Simulation summary

| compound | system | theory | remark | E_rem, lowest value among the sites found, any ligands sourced from the surface [eV] |
|---|---|---|---|---|
| reconstructed, F-bearing fluorinated monoclinic ZrO2(-111) surface with 3.0 HF adsorbed per nm² | removal of one surface atom as H2O(g), 1.33 nm² cell | RPBE//r2SCAN+rVV10 | not checked against measurements; a rebuilt layer, which a real surface needn't reach; an upper bound | 0.99 |
| Si(100) slab with Cl surface coverage of 10.2 atoms per square nanometre, built from the bare p(2×2) surface with buckled dimers | removal of one surface atom as SiCl3(g), 1.18 nm² cell | rev-vdW-DF2//r2SCAN+rVV10 | not checked against measurements; a rebuilt layer, which a real surface needn't reach; an upper bound | 2.76 |
| TiN(111), with a full layer of O in the places of the next N, after adsorbing 19.4 Cl per nm² | removal of one surface atom as TiCl3(g), 0.93 nm² cell | r2SCAN+rVV10 | not checked against measurements; a rebuilt layer, which a real surface needn't reach; an upper bound | 3.77 |
| HF-adsorbed fluorinated rutile TiO2(110) (rearranged, terminal + bridging F, 3.5 HF/nm²) | removal of one surface atom as H2O(g), 1.15 nm² cell | HSE06//r2SCAN+rVV10 | not checked against measurements; a rebuilt layer, which a real surface needn't reach; an upper bound; sensitive to the slab's thickness | 1.05 |
| initially bare Al(110), after adsorbing 13.3 I per nm² | removal of one surface atom as AlI(g), 0.90 nm² cell | rev-vdW-DF2//r2SCAN+rVV10 | not checked against measurements; a rebuilt layer, which a real surface needn't reach; an upper bound | 0.93 |
| initially bare Si0.5Ge0.5(100), with buckled dimers (p(2×2)), after adsorbing 13.1 F per nm² | removal of one surface atom as SiF3(g), 1.23 nm² cell | RPBE//r2SCAN+rVV10 | not checked against measurements; a rebuilt layer, which a real surface needn't reach; an upper bound; one random arrangement of the alloy | 2.06 |
| initially bare InP(110), after adsorbing 4.1 HBr per nm² | removal of one surface atom as PBr3(g), 1.47 nm² cell | RPBE//r2SCAN+rVV10 | not checked against measurements; an upper bound | 3.72 |
| 3.7 HF per nm² adsorbed on hydroxylated wurtzite ZnO(0001) with 5.6 bridging OH per nm² | removal of one surface atom as ZnF2(g), 1.08 nm² cell | RPBE//r2SCAN+rVV10 | not checked against measurements; a rebuilt layer, which a real surface needn't reach; an upper bound; the polar slab has an unscreened field | 2.89 |
| Ru(0001), with a quarter layer of O in hcp hollows (2×2), after adsorbing 7.9 Cl per nm² | removal of one surface atom as RuOCl4(g), 1.01 nm² cell | RPBE//r2SCAN+rVV10 | not checked against measurements; an upper bound | 3.97 |
| Cl-covered Mo(100) at a coverage of 5.1 Cl atoms/nm², starting from the clean surface | removal of one surface atom as Mo(g), 0.79 nm² cell | rev-vdW-DF2//r2SCAN+rVV10 | not checked against measurements; a rebuilt layer, which a real surface needn't reach; an upper bound; r2SCAN+rVV10's magnetism here may be an artefact | 7.51 |
| I-covered Ag(111) at a coverage of 3.5 I atoms/nm², starting from the clean surface | removal of one surface atom as Ag(g), 0.86 nm² cell | r2SCAN+rVV10 | not checked against measurements; an upper bound | 3.56 |
| 4H-SiC(0001), with one H on each top Si atom, after adsorbing 12.2 H per nm² | removal of one surface atom as CH4(g), 0.98 nm² cell | RPBE//r2SCAN+rVV10 | not checked against measurements; a rebuilt layer, which a real surface needn't reach; an upper bound; on the hexagonally stacked one of this polytype's two terraces | -0.81 |
| initially bare Ir(111), after adsorbing 1.3 I per nm² | removal of one surface atom as Ir(g), 0.76 nm² cell | r2SCAN+rVV10 | not checked against measurements; an upper bound | 9.13 |
| I-covered Cu(110) at a coverage of 11.2 I atoms/nm², starting from the clean surface | removal of one surface atom as CuI(g), 0.72 nm² cell | rev-vdW-DF2//r2SCAN+rVV10 | not checked against measurements; a rebuilt layer, which a real surface needn't reach; an upper bound | 2.35 |
| restructured a-SiO2 with F after substituting 2 F for each of 1.4 O atoms per nm² | removal of one surface atom as SiF4(g), 1.45 nm² cell | RPBE//r2SCAN+rVV10 | not checked against measurements; an upper bound; one patch of a glass that a learned potential made | 5.83 |
| initially bare bixbyite Y2O3(111), after adsorbing 4.6 HF per nm² | removal of one surface atom as YF3(g), 1.94 nm² cell | r2SCAN+rVV10 | not checked against measurements; a rebuilt layer, which a real surface needn't reach; an upper bound | 7.40 |
| fluorinated bixbyite In2O3(111), with 3.4 bridging F per nm², after adsorbing 2.3 HF per nm² | removal of one surface atom as H2O(g), 1.78 nm² cell | HSE06//r2SCAN+rVV10 | not checked against measurements; a rebuilt layer, which a real surface needn't reach; an upper bound | 1.11 |
| (-111) surface of monoclinic HfO2, bare at first, after ligand exchange of 6.9 O per nm² at a ratio of 2 Br per O | removal of one surface atom as HfBr4(g), 1.31 nm² cell | RPBE//r2SCAN+rVV10 | not checked against measurements; a rebuilt layer, which a real surface needn't reach; an upper bound | -1.53 |
| hydroxylated β-Ga2O3(010), with 5.8 terminal OH and 5.8 bridging OH per nm², after replacing 8.7 OH per nm² by F | removal of one surface atom as GaF3(g), 1.37 nm² cell | HSE06//r2SCAN+rVV10 | not checked against measurements; a rebuilt layer, which a real surface needn't reach; an upper bound | 4.23 |
| clean (10-10) surface of AlN following HF adsorption to a coverage of 3.2 molecules/nm² | removal of one surface atom as NH3(g), 0.93 nm² cell | r2SCAN+rVV10 | not checked against measurements; an upper bound | 6.42 |
| initially bare Ge(100), with buckled dimers (p(2×2)), after adsorbing 1.6 H per nm² | removal of one surface atom as GeH(g), 1.28 nm² cell | RPBE//r2SCAN+rVV10 | not checked against measurements; an upper bound | 4.12 |
| initially bare W(110), after adsorbing 10.6 O per nm² | removal of one surface atom as WO2(g), 0.85 nm² cell | rev-vdW-DF2//r2SCAN+rVV10 | not checked against measurements; an upper bound | 8.69 |
| MgO(111) (hydroxylated, initial bridging OH: 13.1 nm⁻², OH replaced by Cl: 3.3 nm⁻²) | removal of one surface atom as MgCl2(g), 0.92 nm² cell | RPBE//r2SCAN+rVV10 | not checked against measurements; an upper bound | 3.35 |
| initially bare a-Al2O3 with 5.4 HCl adsorbed per nm² | removal of one surface atom as H2O(g), 1.11 nm² cell | rev-vdW-DF2//r2SCAN+rVV10 | not checked against measurements; a rebuilt layer, which a real surface needn't reach; an upper bound; one patch of a glass that a learned potential made | 1.20 |
| initially bare NiO(100), after replacing 2.9 O per nm² by 2 Cl each | removal of one surface atom as NiCl2(g), 1.38 nm² cell | r2SCAN+rVV10 | not checked against measurements; a rebuilt layer, which a real surface needn't reach; an upper bound | 2.53 |
| H-covered Ni(111) at a coverage of 6.4 H atoms/nm², starting from the clean surface | removal of one surface atom as Ni(g), 0.62 nm² cell | rev-vdW-DF2//r2SCAN+rVV10 | not checked against measurements; an upper bound; its electronic state is in doubt | 5.99 |
| initially clean NiAl(110) after adsorption of 4.3 Br atoms per nm² | removal of one surface atom as AlBr3(g), 0.92 nm² cell | rev-vdW-DF2//r2SCAN+rVV10 | not checked against measurements; an upper bound | 3.17 |
| originally adsorbate-free diamond(100) with rows of non-buckled dimers in 2×1 order, with 11.9 H nm⁻² added by adsorption | removal of one surface atom as CH4(g), 1.01 nm² cell | RPBE//r2SCAN+rVV10 | not checked against measurements; an upper bound; r2SCAN+rVV10's magnetism here may be an artefact | 7.90 |
| initially clean GaN(10-10) after adsorption of 12.2 F atoms per nm² | removal of one surface atom as GaF3(g), 0.99 nm² cell | rev-vdW-DF2//r2SCAN+rVV10 | not checked against measurements; a rebuilt layer, which a real surface needn't reach; an upper bound | 3.08 |
| initially bare Pt(111), after adsorbing 5.0 O per nm² | removal of one surface atom as PtO2(g), 0.80 nm² cell | rev-vdW-DF2//r2SCAN+rVV10 | not checked against measurements; an upper bound | 4.12 |